## HfSnSe4 (space group P2/m)
DFT-LDA results
remark: doubtful: it includes the strain energy of another functional's geometry
enthalpy of mixing ΔH_mix from the P-3m1 end members SnSe2 and HfSe2: 58.56 meV/atom